Calculated properties

DFT-HSE06 gives Rb₄HFBr₂ in #10 an energy of formation of -1.65 eV per atom. HISS+SOC predicts that ScHfCu2 in I4/mmm has a computed band gap of 0.00 eV. HSEsol predicts that AuAg₂Zn in #119 (using the AuCu₂Zn cell parameters) has a computed band gap of 0.00 eV. DFT-PBEsol predicts that HgMn₃S₂Te₂ in #160 (using the HgZn₃S₂Te₂ cell parameters) has a density of states within about 0.2 eV of the Fermi level of 0.567 states/eV per atom, a spin polarisation near the Fermi level of -35.13 % and a largest spin moment on one atom of 4.178 μB. DFT-PBEsol predicts that ordered NbAs₀.₁₂₅P₀.₈₇₅ in #35 (remark: without LO-TO splitting) has a top optical phonon of 407 cm⁻¹. HISS gives BaPdGa in #129 a density of states within about 0.2 eV of the Fermi level of 0.507 states/eV per atom. PET-OMat-S (machine-learned potential) gives RbLiSnCl6 in P312 a volume of 31.3 Å³ per atom. DFT-r2SCAN predicts that La₂Ti₄Co₃Ir in #38 has a density of states within about 0.4 eV of the Fermi level of 0.862 states/eV per atom, a highest zone-centre vibration of the computed cell of 310.0 cm⁻¹ and an energy of mixing from LaTi2Ir2 and LaTi2Co2 in the I4/mmm structure of -0.156 meV/atom. DFT-HSE06 gives RaAlInTe₄ in #23 (+1.2% [100] uniaxial strain) a longest distance from Ra to its first shell of neighbours of 3.734 Å and a mean transverse strain of -0.313 %. MACE-MPA-0 (machine-learned potential) gives CaPtAu₂ in #123 an energy of formation of -0.55 eV per atom. BLYP predicts that Zn₂Al₃ in #166 has a volume of 16.8 Å³ per atom. DFT-r2SCAN gives CuGa₃P₂S₂ in #115 a mean electron mass of 0.17 electron masses. DFT-r2SCAN predicts that In2Al2PAs3 in P3m1 has an energy of formation of -0.49 eV per atom. PET-OMAD-S (machine-learned potential) predicts that zinc monoselenide has a mean lattice thermal conductivity at 300 K of 18.96 W/(m K) and a mean lattice thermal conductivity at 300 K with a single isotope of each element of 19.91 W/(m K). As measured, ZnSe (F-43m) has a thermal conductivity of 18 W/(m K) (300 K, CVD material). MS-PBEl predicts that Mo₂CuAl₉ in #149 has a density of states within about 0.4 eV of the Fermi level of 0.469 states/eV per atom. DFT-r2SCAN gives Si₂GeC in #8 an energy of formation of 0.81 eV per atom. DFT-r2SCAN gives SrZnGa in #194 a resistivity times mean free path, ρλ (along c) of 10.11 10⁻¹⁶ Ω m². DFT-r2SCAN gives ScCoZn in #74 an energy of formation of -0.25 eV per atom. DFT-PBEsol predicts that molybdenum monoarsenide in #187 has a density of states within about 0.4 eV of the Fermi level of 0.462 states/eV per atom and a highest zone-centre vibration of the computed cell of 302.2 cm⁻¹. vdW-DF2 gives plumbous chloride in #11 (ε_biax = +1.5% in the (100) plane) (remark: without LO-TO splitting) a top optical phonon of 182 cm⁻¹. DFT-r2SCAN gives MgCdZn2O4 in I-4m2 a mean electron mass of 0.22 electron masses. MS1 gives ZnN6 in C2 a hole mass (harmonic mean over directions) of 1.735 m_e. DFT-PBEsol gives ordered In₀.₈Al₀.₂As in #119 (using the In₄AlP₅ cell parameters) (remark: doubtful) a static permittivity of 14.3. DFT-r2SCAN predicts that Li₂AgAsS₄ in #121 (remark: without LO-TO splitting) has a top optical phonon of 397 cm⁻¹.